Formula & Space group & Theory & Remark & Energy relative to the composition-weighted average of Ba$_2$UNiO$_6$ and Sr$_2$UNiO$_6$ in their Fm-3m forms [meV atom⁻¹] \\
\hline
BaSrUNiO6 & F-43m & HSE06 hybrid DFT & doubtful: the cell and its end members may not have kept one structure & 4.338 \\